{"compound": "amorphous InGaZnO4", "system": "Ga atom (bonded to 5 O at 1.84 to 2.15 Å), defect-free, quenched sample 7", "method": "LAK on r2SCAN geometries", "remark": "such values missed their lab check; a learned potential made the glass", "quadrupole coupling C_Q of ⁷¹Ga [MHz]": 13.5}
{"compound": "amorphous In-Ga-Zn oxide (In:Ga:Zn = 1:3:2)", "system": "Ga atom (bonded to 4 O and 1 H; to 5 O without the defect; 1.89 Å from the defect) at an O vacancy holding one H (charge -1; as H on metal; the missing O was bonded to 1 In and 2 Ga; nearest metals Ga at 1.8 Å, Ga at 2.0 Å, Ga at 2.8 Å, In at 3.0 Å and Zn at 3.3 Å)", "method": "LAK on r2SCAN geometries", "remark": "such values missed their lab check; a learned potential made the glass; metals trap two of the electrons, and in HSE06 such forms are almost never as stable as charge +1; includes a lasting rearrangement of the glass", "quadrupole coupling C_Q of ⁷¹Ga [MHz]": 42.1}